A freestanding sheet of ZrSeHI (parallel-stacked bilayer, Se on top of Zr) was studied in r2SCAN+D3(BJ) (remark: doubtful), where its electron affinity χ equals 2.6 eV. Within TPSS, a freestanding sheet of PbAt2 (bilayer, 180° twist, At on top of At) is found to have an electron affinity χ of 3.8 eV. Within v2-sregTM, a sheet of PbZnSeTe (two layers, turned 180°, Se over Zn) (remark: doubtful) is found to have an electron affinity χ of 4.3 eV. A freestanding sheet of Te2Se (2L, θ = 180°, Te atop Se) was studied in DFT (LDA) (remark: doubtful), where its electron affinity χ equals 5.4 eV.